Crystal	Symmetry	System	Theory	Remark	Result
vacant O site near the boundary between Al2O3 and GaN(0001)	-	2.7 Å into the amorphous Al2O3 from interface 1, the Ga face, (0001), of GaN against Al2O3, total charge 0, reaction: the O vacancy + H2 → 2 H on its cations	r²SCAN+rVV10	one path at one site in one model; not checked against measurements	barrier height for the reverse reaction 1.76 eV
a 2-atom Pt cluster on bare AlN(10-10)	-	lowest heaped or upright form	r²SCAN+rVV10	-	minimum Pt–Pt distance within the cluster 2.33 Å; minimum distance to surface N atoms 2.05 Å; net Bader charge of the cluster -0.40 e; total Hirshfeld spin moment of the cluster 1.9 Bohr magnetons; adhesion energy relative to the free cluster frozen in its supported geometry (positive = bound) 3.53 eV
zinc-blende InP	F-43m	vacancy of In next to a vacancy of P, charge -1, spin 1/2, about C3v symmetry, nucleus: In with 4 P at 2.56 to 2.58 Å, 4.01 Å from the atom with the most spin, mean of 6 alike	r²SCAN on HSE06 geometries	this charge is never the stable one; the isotropic part lacks core polarization; in a test radical the isotropic part was over 25% off the all-electron value	¹¹⁵In isotropic hyperfine constant 35.8 MHz; axial component of the ¹¹⁵In hyperfine tensor, (A∥ − a_iso)/2 2.50 MHz
monoclinic Ga2O3	-	N_O, charge +2, spin 1/2, on the O site with 3 Ga at a mean 1.91 Å, about C1 symmetry, nucleus: Ga with 5 O at 1.90 to 2.00 Å, 2.98 Å from the atom with the most spin	PBEsol on HSE06 geometries	the isotropic part lacks core polarization	A_iso(⁶⁹Ga) -2.75 MHz; axial hyperfine coupling constant b of ⁶⁹Ga (with A∥ = a + 2b) 1.85 MHz